Simulation summary

SnOF2 (C2/c) by r2SCAN+rVV10 -> V/N 13.1 A^3/atom
HfLiRbSe3 (Cmcm) by r2SCAN+rVV10 -> effective mass of electrons 0.54 mₑ
Co2Pa (Fd-3m) by r²SCAN -> formation energy from the elements -0.19 eV atom⁻¹
CaNi2Ge2 (I4/mmm) by r²SCAN -> reflectance at 633 nm 44 %, T_vis (daylight, 10 nm thick film) 45 %, reflectivity difference ΔR between polarisations at λ = 633 nm 8 points, avg. imaginary dielectric constant from band-to-band transitions (800–2500 nm) 21.1, volume-normalized absorption cross-section of a small spherical particle in water, averaged over λ = 700–1350 nm 8.7 μm² per μm³, volume-normalized absorption cross-section of a small spherical particle in water, averaged over λ = 400–700 nm 22.2 μm² per μm³